Simulation summary

| compound | symmetry | system | method | remark | result |
|---|---|---|---|---|---|
| Al24GeP15As4Sb4 | Cm | - | r²SCAN | - | lattice parameter a 13.87 Å; lattice parameter b 15.80 Å; unit cell dimension c 11.95 Å |
| Rh4YSr2Sb3 | P-4m2 | neutral Sb self-interstitial, 30-atom supercell | MS0 | - | average DOS within approximately ±0.4 eV of the Fermi level 0.578 states/eV per atom |
| Hf8Sn | I4/mmm | - | PET-OMat-S (machine-learned potential) | - | ΔE_f -0.11 eV per atom |
| IrBaAs2 | Cmcm | - | SOGGA | doubtful: it includes the strain energy of another functional's geometry | ΔE_f -0.72 eV per atom |
| Hf3S2SeTe3 | R3 | atomically thin sheet, thickness 1 layer | mBEEF | - | electron affinity 4.87 eV |
| BiHgAs | - | (11-20)-oriented film, thickness ≈ 8 Å, Zn substituted for the outermost Hg | r²SCAN | - | calculated band gap 0.39 eV |
| H2MnPCO6 | C2/m | - | HSE | - | calculated largest eigenvalue gap in the neighborhood of the Fermi level 4.379 eV; calculated HOMO-LUMO energy gap ΔE_HL 4.379 eV; maximum spin magnetic moment on a single atom 4.471 Bohr magnetons |
| Cs2Cd2AsBi | P4mm | - | vdW-DF-cx | - | average DOS within approximately ±0.4 eV of the Fermi level 0.115 states/eV per atom |
| TaHf2S5Te | Cm | - | HSE06+D3(BJ) | - | average DOS within approximately ±0.2 eV of the Fermi level 0.260 states/eV per atom |
| CrSeBr | P3m1 | atomically thin sheet, thickness 1 layer | DFT-LDA | doubtful | ionization energy 5.34 eV |
| In2Se | P-3m1 | Pb incorporated on the In sublattice, on 1 of 18 sublattice sites | GGA-PBEsol | - | average DOS within approximately ±0.4 eV of the Fermi level 0.344 states/eV per atom |
| GaAlIn2Zr4 | P4/mmm | - | r2SCAN-L | - | average DOS within approximately ±0.4 eV of the Fermi level 0.606 states/eV per atom |
| HNiOCl (010) surface | R3m | t_film = 4.9 Å | GGA-PBEsol | - | surface energy σ 0.51 J m-2 |
| NiW2B2 | Immm | S incorporated on the B sublattice, on 1 of 14 sublattice sites | PET-MAD-S 1.6 (machine-learned potential) | - | ΔE_sub 3.31 eV |
| L12 Ru3Nb | - | Ag incorporated on the Nb sublattice, on 1 of 8 sublattice sites | r²SCAN | doubtful | ΔE_sub 3.35 eV |
| Na5InO4 | Pmmn | (100) surface, 11.0 Å film | HSE | - | calculated direct band gap 2.739 eV |
| Ni3Si4 | P-1 | neutral Ni vacancy (10-fold site), 35-atom supercell | DFT-LDA | - | average DOS within approximately ±0.4 eV of the Fermi level 0.338 states/eV per atom |
| Au3AgC4N4S4 | P1 | - | HSE | - | mean atomic volume 23.0 Å3/atom |
| FeNi5P | P4/mmm | - | r²SCAN | - | mean atomic volume 11.2 Å3/atom |
| ZrHf3CN2 (11-20) surface | R3m | t_film = 6.4 Å | r²SCAN | - | average DOS within approximately ±0.2 eV of the Fermi level 0.533 states/eV per atom |
| ordered In3Se0.5S0.5 | P2/m | - | GGA-PBEsol | - | calculated band gap 0.00 eV |
| AuSnSb2 | I-42d | neutral Sb vacancy, 32-atom cell | r²SCAN | - | mean outward relaxation of the nearest neighbours around the defect -0.892 Å; displacement d_max of the most displaced host atom 1.119 Å |
| SnZrS2Se2 | Cm | atomically thin sheet, thickness 1 layer | r²SCAN | doubtful: it includes the strain energy of another functional's geometry | ΔE_f -1.01 eV per atom |
| Sn4TaTi | I4/mcm | Zr incorporated on the Ta sublattice, on 1 of 4 sublattice sites | GGA-PBEsol | - | average DOS within approximately ±0.4 eV of the Fermi level 0.721 states/eV per atom |